Computed values

Q: What does ωB97M-V//ωB97X-D3(BJ) give for gaseous CrO2Me2 (name: dimethyldioxochromium) (remark: not checked against measurements; the double hybrid and the other functionals disagree)?
A: The IE_v is 11.17 eV.

Q: What does r2SCAN-D4//ωB97X-D3(BJ) give for gaseous BMe2I (name: iododimethylborane) (remark: this method's mean absolute error is over its lab check's limit)?
A: The IE_v is 9.17 eV.

Q: What does CCSD(T)//ωB97X-D3(BJ) give for gaseous iPrOH (name: isopropanol)?
A: The IE_v is 10.58 eV and the adiabatic ionization energy (AIE) is 10.03 eV.

Q: What does CCSD(T)//ωB97X-D3(BJ) give for gaseous ZrCl2Br2 (name: dibromodichlorozirconium)?
A: The IE_v is 11.05 eV.

Q: What does ωB97M-V//ωB97X-D3(BJ) give for gaseous SnOCl (name: chlorooxotin) (remark: not checked against measurements)?
A: The IE_v is 10.25 eV, the first adiabatic ionization energy (cation relaxes to a rearranged structure) is 8.66 eV, the vertical first electron affinity is 2.72 eV, the electron affinity (adiabatic) is 3.17 eV and the negative-ion vertical detachment energy is 3.53 eV.

Q: What does r2SCAN-D4//ωB97X-D3(BJ) give for gaseous PO2I (name: iododioxophosphorus) (remark: not checked against measurements)?
A: The IE_v is 10.60 eV, the adiabatic ionization energy (AIE) is 10.50 eV, the vertical first electron affinity is 1.06 eV, the electron affinity (adiabatic) is 2.50 eV and the negative-ion vertical detachment energy is 3.40 eV.

Q: What does ωB97M-V//ωB97X-D3(BJ) give for gaseous YCl3(SMe2) (name: trichloro(dimethyl sulfide)yttrium) (remark: not checked against measurements)?
A: The IE_v is 10.68 eV, the adiabatic ionization energy (AIE) is 9.33 eV and the adiabatic electron affinity EA_ad (anion fragments into a weakly bound complex) is 1.28 eV.

Task: estimate the ωB97M-V//ωB97X-D3(BJ) result for gaseous CHCl3 (name: trichloromethane).
Answer: IE_v 11.40 eV

Task: estimate the ωB97M-V//ωB97X-D3(BJ) result for gaseous MoOBr (name: bromooxomolybdenum) (remark: not checked against measurements).
Answer: IE_v 8.35 eV, adiabatic ionization energy (AIE) 8.17 eV and vertical first electron affinity 1.51 eV

Q: What does ωB97M-V//ωB97X-D3(BJ) give for gaseous CoF2(OH) (name: difluoro(hydroxo)cobalt) (remark: not checked against measurements)?
A: The IE_v is 12.01 eV, the vertical first electron affinity is 2.85 eV, the electron affinity (adiabatic) is 3.38 eV and the negative-ion vertical detachment energy is 3.95 eV.

Q: What does B2GP-PLYP-D3(BJ)//ωB97X-D3(BJ) give for gaseous Ti(vinyl)Cl3 (name: trichloro(vinyl)titanium) (remark: not checked against measurements)?
A: The IE_v is 10.54 eV, the first adiabatic ionization energy (cation relaxes to a rearranged structure) is 9.14 eV, the vertical first electron affinity is 1.69 eV, the electron affinity (adiabatic) is 2.20 eV and the negative-ion vertical detachment energy is 2.57 eV.

Q: What does B2GP-PLYP-D3(BJ)//ωB97X-D3(BJ) give for gaseous GeH3(vinyl) (name: vinylgermane) (remark: not checked against measurements)?
A: The IE_v is 10.22 eV and the adiabatic ionization energy (AIE) is 9.61 eV.

Q: What does r2SCAN-D4//ωB97X-D3(BJ) give for gaseous SCl (name: sulfur monochloride) (remark: not checked against measurements)?
A: The IE_v is 9.54 eV, the vertical first electron affinity is 2.18 eV and the negative-ion vertical detachment energy is 2.45 eV.

Q: What does r2SCAN-D4//ωB97X-D3(BJ) give for gaseous RuOBr (name: bromooxoruthenium) (remark: not checked against measurements; a ground state's spin is unsure; an electronic state is unsure; lacks the spin-orbit correction)?
A: The IE_v is 9.26 eV.

Task: estimate the PBE0-D3(BJ)//ωB97X-D3(BJ) result for gaseous GaEt2 (name: diethylgallium) (remark: not checked against measurements).
Answer: IE_v 6.77 eV, adiabatic ionization energy (AIE) 5.76 eV, vertical first electron affinity 0.58 eV, electron affinity (adiabatic) 0.95 eV and negative-ion vertical detachment energy 1.20 eV

Q: What does B2GP-PLYP-D3(BJ)//ωB97X-D3(BJ) give for gaseous IrClBr (name: bromochloroiridium) (remark: not checked against measurements)?
A: The IE_v is 9.69 eV, the vertical first electron affinity is 3.00 eV, the electron affinity (adiabatic) is 3.11 eV and the negative-ion vertical detachment energy is 3.24 eV.

Q: What does r2SCAN-D4//ωB97X-D3(BJ) give for gaseous HfO2 (name: hafnium dioxide) (remark: not checked against measurements)?
A: The IE_v is 8.93 eV, the vertical first electron affinity is 2.06 eV, the electron affinity (adiabatic) is 2.08 eV and the negative-ion vertical detachment energy is 2.21 eV.

Q: What does PBE0-D3(BJ)//ωB97X-D3(BJ) give for gaseous AlCl3(C2H4) (name: trichloro(ethylene)aluminium) (remark: not checked against measurements)?
A: The IE_v is 10.73 eV, the vertical first electron affinity is 0.17 eV, the electron affinity (adiabatic) is 1.95 eV and the negative-ion vertical detachment energy is 3.20 eV.

Task: estimate the ωB97M-V//ωB97X-D3(BJ) result for gaseous WOCl4(NHMe2) (name: tetrachloro(dimethylamine)oxotungsten) (remark: not checked against measurements).
Answer: IE_v 10.79 eV, adiabatic ionization energy (cation is a weakly bound complex of fragments) 8.80 eV, vertical first electron affinity 3.23 eV, electron affinity (adiabatic) 3.52 eV and negative-ion vertical detachment energy 3.73 eV

Q: What does ωB97M-V//ωB97X-D3(BJ) give for gaseous CH3 (name: methyl radical) (remark: not checked against measurements)?
A: The IE_v is 9.70 eV and the negative-ion vertical detachment energy is 0.40 eV.

Q: What does PBE0-D3(BJ)//ωB97X-D3(BJ) give for gaseous GeHI2 (name: diiodogermyl radical) (remark: not checked against measurements)?
A: The IE_v is 8.30 eV, the adiabatic ionization energy (AIE) is 7.62 eV and the electron affinity (adiabatic) is 3.13 eV.

Q: What does CCSD(T)//ωB97X-D3(BJ) give for gaseous GeF3(NH2) (name: aminotrifluorogermane) (remark: not checked against measurements)?
A: The IE_v is 11.78 eV, the adiabatic ionization energy (AIE) is 10.81 eV, the electron affinity (adiabatic) is 0.57 eV and the negative-ion vertical detachment energy is 3.13 eV.

Task: estimate the ωB97M-V//ωB97X-D3(BJ) result for gaseous Zr(MeCp)2Me(OMe) (name: methoxo(methyl)bis(methylcyclopentadienyl)zirconium) (remark: not checked against measurements).
Answer: IE_v 7.93 eV and adiabatic ionization energy (AIE) 7.40 eV

Task: estimate the PBE0-D3(BJ)//ωB97X-D3(BJ) result for gaseous Hf(NEt2) (name: (diethylamido)hafnium) (remark: not checked against measurements).
Answer: IE_v 5.88 eV and adiabatic ionization energy (AIE) 5.72 eV

Task: estimate the ωB97M-V//ωB97X-D3(BJ) result for gaseous Si(tBu)Cl3 (name: (tert-butyl)trichlorosilane) (remark: not checked against measurements).
Answer: IE_v 10.40 eV, adiabatic ionization energy (AIE) 9.45 eV and negative-ion vertical detachment energy 2.22 eV

Q: What does PBE0-D3(BJ)//ωB97X-D3(BJ) give for gaseous Pt(MeCp)Me3 (name: trimethyl(methylcyclopentadienyl)platinum) (remark: not checked against measurements)?
A: The IE_v is 7.73 eV, the adiabatic ionization energy (AIE) is 7.38 eV, the EA_ad (rearranged anion structure) is 0.24 eV and the vertical detachment energy of the isomerized anion is 2.73 eV.

Task: estimate the B2GP-PLYP-D3(BJ)//ωB97X-D3(BJ) result for gaseous WHCl3 (name: trichlorohydridotungsten) (remark: not checked against measurements).
Answer: IE_v 8.30 eV, adiabatic ionization energy (AIE) 8.11 eV, vertical first electron affinity 1.30 eV, electron affinity (adiabatic) 1.78 eV and negative-ion vertical detachment energy 2.46 eV

Q: What does r2SCAN-D4//ωB97X-D3(BJ) give for gaseous SeCl4 (name: selenium tetrachloride) (remark: not checked against measurements)?
A: The IE_v is 10.25 eV, the adiabatic ionization energy (cation is a weakly bound complex of fragments) is 9.87 eV, the vertical first electron affinity is 2.07 eV and the negative-ion vertical detachment energy is 4.53 eV.

Q: What does PBE0-D3(BJ)//ωB97X-D3(BJ) give for gaseous ZrOI (name: iodooxozirconium) (remark: not checked against measurements)?
A: The IE_v is 7.12 eV, the adiabatic ionization energy (AIE) is 7.07 eV and the electron affinity (adiabatic) is 1.56 eV.

Task: estimate the PBE0-D3(BJ)//ωB97X-D3(BJ) result for gaseous ZnCl(NMe2) (name: chloro(dimethylamido)zinc) (remark: not checked against measurements).
Answer: IE_v 7.95 eV, adiabatic ionization energy (AIE) 7.77 eV, electron affinity (adiabatic) 0.63 eV and negative-ion vertical detachment energy 1.85 eV

Task: estimate the r2SCAN-D4//ωB97X-D3(BJ) result for gaseous BiMe2 (name: dimethylbismuth) (remark: not checked against measurements).
Answer: IE_v 7.28 eV, vertical first electron affinity 0.69 eV, electron affinity (adiabatic) 0.81 eV and negative-ion vertical detachment energy 0.78 eV

Q: What does PBE0-D3(BJ)//ωB97X-D3(BJ) give for gaseous AlCl(OEt) (name: chloro(ethoxo)aluminium) (remark: not checked against measurements)?
A: The IE_v is 8.61 eV, the adiabatic ionization energy (AIE) is 7.23 eV, the vertical first electron affinity is 1.36 eV, the electron affinity (adiabatic) is 1.86 eV and the negative-ion vertical detachment energy is 2.37 eV.